First-principles data

Mg2TeSe (space group P3m1), electrons by r²SCAN with spin–orbit coupling → peak thermoelectric power factor per relaxation time at 300 K 1.9 ×10¹⁰ W/(m K² s), peak thermoelectric power factor per relaxation time at 600 K 5.3 ×10¹⁰ W/(m K² s), peak thermoelectric power factor per relaxation time at 900 K 9.6 ×10¹⁰ W/(m K² s)
Bi1 K1 P2 S6 (space group #4), electrons by HSE06 with spin–orbit coupling → peak thermoelectric power factor per relaxation time at 300 K 5.7 ×10¹⁰ W/(m K² s), peak thermoelectric power factor per relaxation time at 600 K 8.8 ×10¹⁰ W/(m K² s), peak thermoelectric power factor per relaxation time at 900 K 9.6 ×10¹⁰ W/(m K² s)
As1 Ga1 Ge1 S1 (space group #156), electrons by r²SCAN with spin–orbit coupling (remark: The undoped crystal's own electrons and holes change the coefficient by 10 μV/K or more up to 10¹⁸ per cm³ at 900 K, and the second set's often at heavier doping and lower temperature too. Those values hang on the gap, and on giving electrons and holes the same relaxation time. r2SCAN usually makes a gap too narrow. HSE06 gives these bands a gap of 1.50 eV) → largest ratio of power factor to scattering time at 300 K with a thermopower of at least 100 μV/K in magnitude 23 ×10¹⁰ W/(m K² s)
Al2 Ca4 O11 Si2 (space group #5), holes by r²SCAN with spin–orbit coupling → peak thermoelectric power factor per relaxation time at 300 K 40 ×10¹⁰ W/(m K² s), peak thermoelectric power factor per relaxation time at 600 K 54 ×10¹⁰ W/(m K² s), peak thermoelectric power factor per relaxation time at 900 K 59 ×10¹⁰ W/(m K² s)